Compound; System; Method; Remark; Result
thermally activated (plasma-free) ALD of NiSi on NiSi(111) exposing both Ni and Si, exposures in the order Ni(CO)4, Si2Cl6, H2; doses: 10 Pa for 2 s then 100 Pa for 10 s then 100 Pa for 10 s, with 5 s purges; a mean-field microkinetic model on r2SCAN+rVV10//rev-vdW-DF2 (worse than guessing on published processes); "this model missed its lab check; growth from the precursor alone may be false; the model has no sink for the precursor's carbon, so any that stays limits growth; no growth of NiSi, with solid C favoured; that may be false, as this functional puts deposition too far uphill; not yet steady"; "net areal density of Ni atoms added per cycle at 200 °C 0.082 atoms/nm²; net areal density of Si atoms added per cycle at 200 °C 0.041 atoms/nm²"
thermal ALD of Ni2Si on Ni-terminated δ-Ni2Si(100) (b < a < c setting) using Ni(CO)4 followed by Si3H8; doses: 10 Pa for 2 s then 100 Pa for 10 s, with 5 s purges; a mean-field microkinetic model on r2SCAN+rVV10//rev-vdW-DF2 (worse than guessing on published processes); "this model missed its lab check; growth from the precursor alone may be false; the model has no sink for the precursor's carbon, so any that stays limits growth; saturation is unsure, as dense layers rebuild the surface; unlimited, CVD-like growth from an endless supply of gas, off the film's composition, with solid C favoured"; "net areal density of Ni atoms added per cycle at 100 °C 690 atoms/nm²; net areal density of Si atoms added per cycle at 100 °C 1100 atoms/nm²; net areal density of Ni atoms added per cycle at 200 °C 23000 atoms/nm²; net areal density of Si atoms added per cycle at 200 °C 46000 atoms/nm²; net areal density of Ni atoms added per cycle at 300 °C 160000 atoms/nm²; net areal density of Si atoms added per cycle at 300 °C 330000 atoms/nm²"
thermal ALD of NiSi2 on Si-terminated NiSi2(111) from Ni(Me-amd)2, then SiH3Cl; doses: 10 Pa for 2 s then 100 Pa for 10 s, with 5 s purges, Me-amd: N,N'-dimethylacetamidinate; a mean-field microkinetic model on RPBE//rev-vdW-DF2 (worse than guessing on published processes); "this model missed its lab check; growth from the precursor alone may be false; the precursor already loosens a ligand as it lands; the model has no sink for the precursor's carbon, so any that stays limits growth; saturation is unsure, as dense layers rebuild the surface; no growth of NiSi2, with solid C favoured; that may be false, as this functional puts deposition too far uphill; not yet steady"; "net areal density of Ni atoms added per cycle at 200 °C 0.0098 atoms/nm²; net areal density of Si atoms added per cycle at 200 °C 0.0080 atoms/nm²; net areal density of Ni atoms added per cycle at 300 °C 0.0065 atoms/nm²; net areal density of Si atoms added per cycle at 300 °C 0.00 atoms/nm²"